Computed values

## wurtzite AlN, titanium–carbon complex (TiAl–CN), charge +1, spin 1/2, about C3v symmetry, nucleus: N with 4 Al at 1.89 to 1.90 Å, 3.0 Å from the atom with the most spin, mean of 3 alike
HSE06 results
p-projected spin magnetization within the atom's PAW sphere: 0.037 electrons

## monoclinic HfO2 in P21/c, N on O's site next to Zr on Hf's site, charge +2, spin 1/2, on the O site with 3 Hf at a mean 2.08 Å, about C1 symmetry, nucleus: O with 3 Hf at 2.05 to 2.11 Å, 2.69 Å from the atom with the most spin
HSE06 results
p-projected spin magnetization within the atom's PAW sphere: 0.024 electrons